Simulation summary

Compound	Case	Theory	Remark	Result
clean (001) surface of C54-TiSi<sub>2</sub>	reaction [C4H9O3P]H* + Hf(NMe2)4 → [C4H9O3P]Hf(NMe2)3* + HNMe2 (Hf(NMe2)4 = tetrakis(dimethylamido)hafnium) at a full inhibitor layer of butylphosphonic acid (bound by BuPO3H2 → PC4H10O3* + H*; 3.8 per nm²), less one molecule per cell,, 10 Pa gas pressure, 1.57 nm² cell	transition-state theory on r2SCAN+rVV10	not checked against measurements; from a constrained structure, not a true saddle; the slab has a lower form; the true top may be higher; with estimated vibrations	Arrhenius activation energy E<sub>a</sub> with the adsorbed state as initial state, T = 250 °C 0.08 eV; log k (base 10, k in s⁻¹) for the surface reaction from the adsorbed state at 250 °C 7.3; log10 of the reactive sticking probability at 250 °C -5.2
bare W(110)	reaction Ta(NMe2)5 → Ta(NMe2)4* + NMe2* (Ta(NMe2)5 = pentakis(dimethylamido)tantalum) at a full inhibitor layer of butanethiol (bound by BuSH → C4H9S* + ½ H2; 6.1 per nm²), less one molecule per cell,, 1.48 nm² cell, gas at 10 Pa	transition-state theory on optB88-vdW//r2SCAN+rVV10	not checked against measurements; from a constrained structure, not a true saddle; the inhibitors move aside, over an unknown barrier; the reference layer relaxed to a lower form; with estimated vibrations	Arrhenius activation energy E<sub>a</sub> with the adsorbed state as initial state, T = 250 °C 8.04 eV; log k (base 10, k in s⁻¹) for the surface reaction from the adsorbed state at 250 °C -67.8; log10 of the reactive sticking probability at 250 °C -79.9
amorphous Si3N4 with 4.3 NH2 and 4.3 NH per nm²	reaction [C8H17O3P]H* + HfCl4 → [C8H17O3P]HfCl3* + HCl at a full inhibitor layer of octylphosphonic acid (bound by OctPO3H2 + NH2* → PC8H18O3* + NH3; 4.3 per nm²), 1.16 nm² cell, gas at 10 Pa	transition-state theory on optB88-vdW//r2SCAN+rVV10	not checked against measurements; from a constrained structure, not a true saddle; its edge-sharing tetrahedra may be unusually reactive; one patch of a glass that a learned potential made; the slab has a lower form; the top may be a constrained point on the way into the layer; with estimated vibrations	Arrhenius activation energy E<sub>a</sub> with the adsorbed state as initial state, T = 250 °C 1.69 eV; log k (base 10, k in s⁻¹) for the surface reaction from the adsorbed state at 250 °C -5.1; log10 of the reactive sticking probability at 250 °C -17.2
pristine Cu(111)	reaction [C4H9S]* + Cu(hfac)2 → hfac* + [C4H9S]Cu(hfac) (Cu(hfac)2 = bis(hexafluoroacetylacetonato)copper) at a full inhibitor layer of butanethiol (bound by BuSH → C4H9S* + ½ H2; 6.1 per nm²), less one molecule per cell,, 10 Pa gas pressure, 1.48 nm² cell	transition-state theory on rev-vdW-DF2//r2SCAN+rVV10	not checked against measurements; a surface atom is drawn up, over an unknown barrier; from a constrained structure, not a true saddle; the adsorbed precursor is ionized, so this holds only at about one per cell; with estimated vibrations	Arrhenius activation energy E<sub>a</sub> with the adsorbed state as initial state, T = 250 °C 2.46 eV; log k (base 10, k in s⁻¹) for the surface reaction from the adsorbed state at 250 °C -9.7
pristine Co(0001)	reaction [C4H9O3P]H* + MoO2Cl2 → [C4H9O3P]MoOCl2(OH)* at a full inhibitor layer of butylphosphonic acid (bound by BuPO3H2 → PC4H10O3* + ½ H2; 5.4 per nm²), less one molecule per cell,, 10 Pa gas pressure, 1.47 nm² cell	transition-state theory on rev-vdW-DF2//r2SCAN+rVV10	not checked against measurements; from a constrained structure, not a true saddle; the top may be a constrained point on the way into the layer; with estimated vibrations	Arrhenius activation energy E<sub>a</sub> with the adsorbed state as initial state, T = 400 °C 0.98 eV; log k (base 10, k in s⁻¹) for the surface reaction from the adsorbed state at 400 °C 4.9; log10 of the back-reaction rate constant in s⁻¹ at 400 °C 3.8; log10 of the site-normalized forward reaction rate in s⁻¹ at 400 °C, treating the reaction as irreversible -3.5
pristine Pt(111)	reaction MoO2Cl2 → MoO2Cl* + Cl* at a full inhibitor layer of pyridine (bound by pyridine → C5H4N* + ½ H2; 4.2 per nm²), less one molecule per cell,, 10 Pa gas pressure, 1.67 nm² cell	transition-state theory on r2SCAN+rVV10	not checked against measurements; with estimated vibrations	Arrhenius activation energy E<sub>a</sub> with the adsorbed state as initial state, T = 400 °C 0.10 eV; log10(ν / s⁻¹) of the reaction out of the adsorbed state at 400 °C 13.2; log k (base 10, k in s⁻¹) for the surface reaction from the adsorbed state at 400 °C 12.5; log10 of the back-reaction rate constant in s⁻¹ at 400 °C 11.2; log10 of the site-normalized forward reaction rate in s⁻¹ at 400 °C, treating the reaction as irreversible 4.2
amorphous HfO2 with 6.7 OH per nm²	reaction C5H7O2* + H2O → Hacac + OH* at a full inhibitor layer of acetylacetone (enol) (bound by Hacac + OH* → C5H7O2* + H2O; 3.3 per nm²), 1.19 nm² cell, gas at 10 Pa	transition-state theory on ωB97M-V//r2SCAN+rVV10	r2SCAN+rVV10 missed its lab check on layers' densities and losses; a lower path may exist; one patch of a glass that a learned potential made; the saddle may be that of another motion	Arrhenius activation energy E<sub>a</sub> with the adsorbed state as initial state, T = 250 °C 1.98 eV; log k (base 10, k in s⁻¹) for the surface reaction from the adsorbed state at 250 °C -6.5; log10 of the back-reaction rate constant in s⁻¹ at 250 °C 12.5; log10 of the reactive sticking probability at 250 °C -14.9
hydroxylated (0001) surface of hexagonal La<sub>2</sub>O<sub>3</sub> with 10.0 OH groups per nm²	reaction [C4H9S]* + Ru(EtCp)2 → EtCp* + [C4H9S]Ru(EtCp) (Ru(EtCp)2 = bis(ethylcyclopentadienyl)ruthenium) at a full inhibitor layer of butanethiol (bound by BuSH + OH* → C4H9S* + H2O; 5.8 per nm²), less one molecule per cell,, 10 Pa gas pressure, 1.20 nm² cell	transition-state theory on HSE06-D3(BJ)//r2SCAN+rVV10	not checked against measurements; from a constrained structure, not a true saddle; other bonds change too; the slab has a lower form; the surface has many forms, and lower ones may exist; with estimated vibrations	Arrhenius activation energy E<sub>a</sub> with the adsorbed state as initial state, T = 250 °C 6.32 eV; log k (base 10, k in s⁻¹) for the surface reaction from the adsorbed state at 250 °C -48.1; log10 of the reactive sticking probability at 250 °C -59.8
amorphous Ta<sub>2</sub>O<sub>5</sub> at an OH density of 4.7 per nm² with adsorbed Ru(chd)(CO)<sub>2</sub>*, formed by loss of CO from Ru(chd)(CO)<sub>3</sub>	reaction Ru(chd)(CO)2* + H2 → Ru(chd)(CO)2(H2) (which leaves the surface), 10 Pa gas pressure, 1.27 nm² cell	transition-state theory on r2SCAN+rVV10	not checked against measurements; one patch of a glass that a learned potential made; the precursor's own reaction is doubtful; the saddle may be that of another motion; the slab has a lower form	Arrhenius activation energy E<sub>a</sub> with the adsorbed state as initial state, T = 250 °C 0.59 eV; log10(ν / s⁻¹) of the reaction out of the adsorbed state at 250 °C 12.2; log k (base 10, k in s⁻¹) for the surface reaction from the adsorbed state at 250 °C 6.6; log10 of the back-reaction rate constant in s⁻¹ at 250 °C 8.0; log10 of the reactive sticking probability at 250 °C -6.1
Cu2O(100) with 5.6 bridging OH per nm² (a model of copper's native oxide)	reaction Ru(EtCp)2 → C14H17Ru* + H* (by C-H scission, and then H2O leaves to the gas; Ru(EtCp)2 = bis(ethylcyclopentadienyl)ruthenium) at a full inhibitor layer of 3-hexyne (bound by hexyne + H* → C6H11*; 2.8 per nm²), less one molecule per cell,, 1.43 nm² cell, gas at 10 Pa	transition-state theory on HSE06-D3(BJ)//r2SCAN+rVV10	not checked against measurements; with estimated vibrations	Arrhenius activation energy E<sub>a</sub> with the adsorbed state as initial state, T = 250 °C 1.44 eV; log k (base 10, k in s⁻¹) for the surface reaction from the adsorbed state at 250 °C -0.4; log10 of the reactive sticking probability at 250 °C -8.3
clean (100) surface of TiN	reaction C4H7O* + H2 → butanal + H* at a full inhibitor layer of butanal (bound by butanal → C4H7O* + ½ H2; 5.6 per nm²), 10 Pa gas pressure, 1.78 nm² cell	transition-state theory on r2SCAN+rVV10	this method missed its lab check on layers' densities and losses	Arrhenius activation energy E<sub>a</sub> with the adsorbed state as initial state, T = 250 °C 0.75 eV; log10(ν / s⁻¹) of the reaction out of the adsorbed state at 250 °C 12.5; log k (base 10, k in s⁻¹) for the surface reaction from the adsorbed state at 250 °C 5.3; log10 of the back-reaction rate constant in s⁻¹ at 250 °C 12.0; E<sub>a</sub>,des of the gaseous product at 250 °C (Arrhenius) 1.14 eV; base-10 logarithm of the Arrhenius A factor for release of the gaseous product from the surface, in s⁻¹, at 250 °C 19.0
amorphous MoO<sub>3</sub> with an OH density of 4.1 nm⁻², as a model of native Mo oxide	reaction Ru(EtCp)2 → C14H17Ru* + H* (by C-H scission; Ru(EtCp)2 = bis(ethylcyclopentadienyl)ruthenium) at a full inhibitor layer of aniline (bound by aniline + OH* → C6H6N* + H2O; 2.7 per nm²), 10 Pa gas pressure, 1.46 nm² cell	transition-state theory on r2SCAN+rVV10	not checked against measurements; from a constrained structure, not a true saddle; one patch of a glass that a learned potential made; with estimated vibrations	Arrhenius activation energy E<sub>a</sub> with the adsorbed state as initial state, T = 250 °C 1.23 eV; log10(ν / s⁻¹) of the reaction out of the adsorbed state at 250 °C 13.6; log k (base 10, k in s⁻¹) for the surface reaction from the adsorbed state at 250 °C 1.7; log10 of the back-reaction rate constant in s⁻¹ at 250 °C 3.2; log10 of the site-normalized forward reaction rate in s⁻¹ at 250 °C, treating the reaction as irreversible -4.5
pristine Ru(0001)	reaction Ru(tmm)(CO)3 → C7H5O3Ru* + H* (by C-H scission; Ru(tmm)(CO)3 = tricarbonyl(trimethylenemethane)ruthenium) at a full inhibitor layer of 1,3-dimethylimidazol-2-ylidene (bound by IMe → C5H7N2* + ½ H2; 3.8 per nm²), less one molecule per cell,, 10 Pa gas pressure, 1.57 nm² cell	transition-state theory on rev-vdW-DF2//r2SCAN+rVV10	not checked against measurements; the top may be a constrained point on the way into the layer; with estimated vibrations	Arrhenius activation energy E<sub>a</sub> with the adsorbed state as initial state, T = 250 °C 0.65 eV; log k (base 10, k in s⁻¹) for the surface reaction from the adsorbed state at 250 °C 6.2; log10 of the back-reaction rate constant in s⁻¹ at 250 °C 5.5; log10 of the reactive sticking probability at 250 °C -5.7
(101) face of α-cristobalite (SiO<sub>2</sub>) bearing 4.9 single silanol groups per square nanometer	reaction O-H* + MoCl5 → O-MoCl4* + HCl at a full inhibitor layer of (dimethylamino)trimethylsilane (bound by SiMe3(NMe2) + H* → SiC3H9* + C2H7N; 2.5 per nm²), 10 Pa gas pressure, 1.63 nm² cell	transition-state theory on optB88-vdW//r2SCAN+rVV10	not checked against measurements; with estimated vibrations	Arrhenius activation energy E<sub>a</sub> with the adsorbed state as initial state, T = 400 °C 1.79 eV; log k (base 10, k in s⁻¹) for the surface reaction from the adsorbed state at 400 °C -2.6; log10 of the back-reaction rate constant in s⁻¹ at 400 °C 8.8; log10 of the reactive sticking probability at 400 °C -15.6
clean (111) face of CoSi<sub>2</sub> exposing a Si-Co-Si triple layer	reaction Mo(CO)6 → Mo(CO)5* + CO*, 10 Pa gas pressure, 1.10 nm² cell	transition-state theory on rev-vdW-DF2//r2SCAN+rVV10	this method missed its lab check on sticking probabilities; a higher saddle may lie on the way; a lower, reacted state exists; includes a rearrangement of the surface; other bonds change too; the adsorbed molecule has a nearly broken bond	Arrhenius activation energy E<sub>a</sub> with the adsorbed state as initial state, T = 250 °C 0.15 eV; log k (base 10, k in s⁻¹) for the surface reaction from the adsorbed state at 250 °C 11.3; log10 of the site-normalized forward reaction rate in s⁻¹ at 250 °C, treating the reaction as irreversible -1.2
Si(100)-(2×1), with one OH and one H on each dimer, and every OH on the same side of the row	reaction O-[C3H9Si]* + HfCl4 → O-HfCl3* + [C3H9Si]Cl at a full inhibitor layer of (dimethylamino)trimethylsilane (bound by SiMe3(NMe2) + H* → SiC3H9* + C2H7N; 3.4 per nm²), 1.18 nm² cell, gas at 10 Pa	transition-state theory on HSE06-D3(BJ)//r2SCAN+rVV10	not checked against measurements; from a constrained structure, not a true saddle; with estimated vibrations	Arrhenius activation energy E<sub>a</sub> with the adsorbed state as initial state, T = 250 °C 3.30 eV; log k (base 10, k in s⁻¹) for the surface reaction from the adsorbed state at 250 °C -20.3; log10 of the reactive sticking probability at 250 °C -33.9